First-principles data

Compound  Space group  Method  G_H [GPa]  E_VRH [GPa]  Poisson's ratio (Voigt–Reuss–Hill average)  Polycrystalline longitudinal sound velocity [km s⁻¹]  Polycrystalline shear wave velocity [km s⁻¹]  Debye temperature Θ_D from the average sound velocity [K]
monoclinic Fe2Pt5Ni3  C2/m, No. 12  EAM (force field)  49.34  137.4  0.392  4.101  1.728  249.4
monoclinic RbHSe  P2_1/m, No. 11  PET-MAD-S 1.6 (machine-learned potential)  5.88  15.19  0.292  2.523  1.367  147.6